Computed values

amorphous InGaZnO4 of low density (5.53 g/cm³), O atom (bonded to 2 In, 1 Ga and 1 Zn; 3.00 Å from the defect) at interstitial H (charge +1; as a hydroxyl; nearest metals Ga at 2.4 Å, Ga at 2.6 Å, Zn at 2.6 Å, Zn at 2.9 Å and Ga at 3.0 Å)
functional: DFT (r2SCAN)
remark: not checked against measurements; a learned potential made the glass; without the cell's charged background, about 0.2 eV higher per unit of positive charge; with the core hole its sign may differ
O 1s binding energy shift without final-state effects, relative to the O average in the defect-free film: 0.06 eV
ΔE_B(O 1s, initial state) with respect to the same site in the defect-free cell: 0.18 eV